Computed values

formula & space group & case & method & result \\
\hline
FeNiZn2 & P4mm & neutral Fe_Zn center (next to 4 Ni and 8 Zn), 32-atom supercell, referenced to the pure elements & MACE-MPA-0 (machine-learned potential) & defect formation enthalpy ΔHf 0.5 eV \\
NaCoNi2O6 & C2/m & - & HSE06 hybrid DFT & calculated smallest direct gap 3.105 eV \\